DFT results

compound & symmetry & method & result \\
\hline
monoclinic ZrYTe4 & No. 10 & r2SCAN+rVV10 & 4d orbital population per Y atom (occupied states) 2.0; 4d orbital population per Zr atom (occupied states) 2.8; 5s orbital population per Te atom (occupied states) 1.8; centroid of the occupied Te 5s PDOS (EF = 0) -10.30 eV; 5p orbital population per Te atom (occupied states) 4.4; centroid of the occupied Te 5p PDOS (EF = 0) -1.83 eV \\
monoclinic Zr2Lu2O7 & No. 12 & r2SCAN & 5d orbital population per Lu atom (occupied states) 1.2; occupied Lu 5d band centre relative to the VBM -2.27 eV; 4f orbital population per Lu atom (occupied states) 14; occupied Lu 4f band centre relative to the VBM -1.45 eV; 4d orbital population per Zr atom (occupied states) 1.8; occupied Zr 4d band centre relative to the VBM -2.52 eV \\
Cs2B4O5(OH)4·H2O & P-1 & r2SCAN & 2p orbital population per O atom (occupied states) 5.0; occupied O 2p band centre relative to the VBM -2.87 eV \\
tetragonal ZnPdScY & No. 99 & r2SCAN & 3d orbital population per Zn atom (occupied states) 9.9; centroid of the occupied Zn 3d PDOS (EF = 0) -7.27 eV \\
C20H20CoN6O10 & P-1 & r2SCAN+rVV10 & 2p orbital population per N atom (occupied states) 3.0; occupied N 2p band centre relative to the VBM -6.90 eV; 1s orbital population per H atom (occupied states) 0.6; occupied H 1s band centre relative to the VBM -7.76 eV \\
tetragonal GaPd2Y5 & No. 140 & r2SCAN & 4p orbital population per Ga atom (occupied states) 2.7; centroid of the occupied Ga 4p PDOS (EF = 0) -1.50 eV \\
tetragonal ordered SrBr1.6Cl0.4 & No. 85 & r2SCAN+rVV10 & 4p orbital population per Br atom (occupied states) 5.8; occupied Br 4p band centre relative to the VBM -1.23 eV; 3p orbital population per Cl atom (occupied states) 5.8; occupied Cl 3p band centre relative to the VBM -2.10 eV \\
hexagonal AuPdLa & No. 189 & r2SCAN & 5d orbital population per Au atom (occupied states) 9.6; centroid of the occupied Au 5d PDOS (EF = 0) -4.67 eV \\
Mn3FeN & Cmmm & r2SCAN & 3d orbital population per Mn atom (occupied states) 5.6; centroid of the occupied Mn 3d PDOS (EF = 0) -2.76 eV; 3d orbital population per Fe atom (occupied states) 6.7; centroid of the occupied Fe 3d PDOS (EF = 0) -2.71 eV; 2p orbital population per N atom (occupied states) 4.4; centroid of the occupied N 2p PDOS (EF = 0) -6.07 eV \\
rhombohedral Sn3Rh4Y & No. 166 & r2SCAN & 5p orbital population per Sn atom (occupied states) 2.6; centroid of the occupied Sn 5p PDOS (EF = 0) -4.07 eV \\
LiPdRhO4 & Imma & r2SCAN & 4d orbital population per Pd atom (occupied states) 7.9; occupied Pd 4d band centre relative to the VBM -4.57 eV; 4d orbital population per Rh atom (occupied states) 7.2; occupied Rh 4d band centre relative to the VBM -2.39 eV; 2p orbital population per O atom (occupied states) 4.9; occupied O 2p band centre relative to the VBM -4.45 eV \\
tetragonal SnRh3B & No. 140 & r2SCAN & 4d orbital population per Rh atom (occupied states) 8.3; centroid of the occupied Rh 4d PDOS (EF = 0) -2.84 eV; 5s orbital population per Sn atom (occupied states) 1.3; centroid of the occupied Sn 5s PDOS (EF = 0) -8.46 eV; 5p orbital population per Sn atom (occupied states) 2.4; centroid of the occupied Sn 5p PDOS (EF = 0) -4.18 eV \\
monoclinic ErCuTe2O6Br & No. 14 & r2SCAN+U & 5p orbital population per Te atom (occupied states) 1.9; occupied Te 5p band centre relative to the VBM -4.53 eV; 4p orbital population per Br atom (occupied states) 5.6; occupied Br 4p band centre relative to the VBM -0.83 eV; 2p orbital population per O atom (occupied states) 5.0; occupied O 2p band centre relative to the VBM -3.14 eV \\
monoclinic C13H12O5 & No. 4 & r2SCAN+rVV10 & 2p orbital population per C atom (occupied states) 2.6; occupied C 2p band centre relative to the VBM -5.08 eV; 1s orbital population per H atom (occupied states) 0.7; occupied H 1s band centre relative to the VBM -5.54 eV; 2p orbital population per O atom (occupied states) 4.3; occupied O 2p band centre relative to the VBM -4.43 eV \\
monoclinic C6H4BO2Br & No. 15 & r2SCAN+rVV10 & 2p orbital population per O atom (occupied states) 4.5; occupied O 2p band centre relative to the VBM -5.65 eV; 4p orbital population per Br atom (occupied states) 5.1; occupied Br 4p band centre relative to the VBM -3.00 eV \\
rhombohedral TcSnF6 & No. 148 & r2SCAN & 5s orbital population per Sn atom (occupied states) 1.9; occupied Sn 5s band centre relative to the VBM -3.27 eV; 5p orbital population per Sn atom (occupied states) 0.6; occupied Sn 5p band centre relative to the VBM -5.31 eV; 4d orbital population per Tc atom (occupied states) 4.5; occupied Tc 4d band centre relative to the VBM -3.43 eV \\
triclinic C15H13ClN4O & No. 2 & r2SCAN+rVV10 & 2p orbital population per C atom (occupied states) 2.7; occupied C 2p band centre relative to the VBM -4.89 eV; 1s orbital population per H atom (occupied states) 0.7; occupied H 1s band centre relative to the VBM -5.93 eV; 2p orbital population per O atom (occupied states) 4.7; occupied O 2p band centre relative to the VBM -3.79 eV \\
SrAg4Ga & Cmmm & r2SCAN & 4d orbital population per Ag atom (occupied states) 9.8; centroid of the occupied Ag 4d PDOS (EF = 0) -5.04 eV; 4s orbital population per Ga atom (occupied states) 1.5; centroid of the occupied Ga 4s PDOS (EF = 0) -6.45 eV; 4p orbital population per Ga atom (occupied states) 3.0; centroid of the occupied Ga 4p PDOS (EF = 0) -2.59 eV \\
monoclinic Mn3SrP2 & No. 12 & r2SCAN & 3d orbital population per Mn atom (occupied states) 5.7; centroid of the occupied Mn 3d PDOS (EF = 0) -3.08 eV; 3p orbital population per P atom (occupied states) 4.4; centroid of the occupied P 3p PDOS (EF = 0) -4.03 eV \\
monoclinic MnBi4Se7 & No. 12 & r2SCAN+rVV10 & 6s orbital population per Bi atom (occupied states) 2.0; occupied Bi 6s band centre relative to the VBM -10.49 eV; 6p orbital population per Bi atom (occupied states) 2.3; 3d orbital population per Mn atom (occupied states) 5.3; occupied Mn 3d band centre relative to the VBM -2.99 eV; 4p orbital population per Se atom (occupied states) 4.6 \\
Hf2Ir2Sn & P4/mbm & r2SCAN & 5d orbital population per Hf atom (occupied states) 3.0; centroid of the occupied Hf 5d PDOS (EF = 0) -3.16 eV; 5d orbital population per Ir atom (occupied states) 8.0; centroid of the occupied Ir 5d PDOS (EF = 0) -3.13 eV; 5s orbital population per Sn atom (occupied states) 1.4; centroid of the occupied Sn 5s PDOS (EF = 0) -7.93 eV \\
orthorhombic ordered Zr0.75Ti0.25Te & No. 31 & r2SCAN & 4d orbital population per Zr atom (occupied states) 3.3; centroid of the occupied Zr 4d PDOS (EF = 0) -2.41 eV; 3d orbital population per Ti atom (occupied states) 3.0; centroid of the occupied Ti 3d PDOS (EF = 0) -1.70 eV; 5s orbital population per Te atom (occupied states) 1.7; centroid of the occupied Te 5s PDOS (EF = 0) -12.48 eV \\
NiRu3Sb8 & P2/m & r2SCAN & 3d orbital population per Ni atom (occupied states) 8.9; centroid of the occupied Ni 3d PDOS (EF = 0) -2.64 eV; 4d orbital population per Ru atom (occupied states) 7.6; centroid of the occupied Ru 4d PDOS (EF = 0) -2.60 eV; 5s orbital population per Sb atom (occupied states) 1.7; centroid of the occupied Sb 5s PDOS (EF = 0) -9.72 eV \\
orthorhombic IrLaB & No. 64 & r2SCAN & 2p orbital population per B atom (occupied states) 2.4; centroid of the occupied B 2p PDOS (EF = 0) -3.39 eV \\